First-principles data

compound & space group & system & method & remark & result \\
\hline
Ti3CoPd2Ge3 & Amm2 & - & DFT (PBE) & - & lowest zone-centre optic mode frequency (negative when imaginary) 53.46 cm⁻¹ \\
WMoSe$_{2}$Te$_{2}$ & - & 2D slab & DFT (PBE) & doubtful & electron affinity (EA) 4.09 eV \\